With LDA, we obtain for tetragonal Hf2Co in I4/mcm a density of states within about 0.2 eV of the Fermi energy of 1.039 states/eV per atom.
With PBEsol, we obtain for Mo2WRu4Co in C2/m (at 10 GPa) a density of states within about 0.2 eV of the Fermi energy of 0.833 states/eV per atom.
With optB88-vdW, we obtain for monoclinic PdPtCu2O4 in P2/m ([001] axis strained uniaxially by -1%) a density of states within about 0.2 eV of the Fermi energy of 0.726 states/eV per atom.
With M06-SX, we obtain for cubic gallium selenide in Fm-3m a density of states within about 0.2 eV of the Fermi energy of 0.359 states/eV per atom and an average Fermi velocity of 11.12 10⁵ m/s.